{"formula": "cubic aluminum", "sg": "Fm-3m", "case": "(3 -1 1)-oriented surface, unreconstructed, vicinal to (100)", "xc": "LDA on rescaled PBEsol geometries", "remark": "not checked against measurements", "surface energy [J/m²]": 1.15}
{"formula": "cubic nickel monoaluminide", "sg": "Pm-3m", "case": "germanium on the nickel site, rich limits set by the pure elements or spontaneous vacancies, ignoring other compounds", "xc": "PBEsol on r2SCAN geometries", "remark": "not checked against measurements", "solution energy (Ni-rich, Ge from bulk Ge) [eV]": 2.27, "solution energy (Al-rich, Ge from bulk Ge) [eV]": 1.15}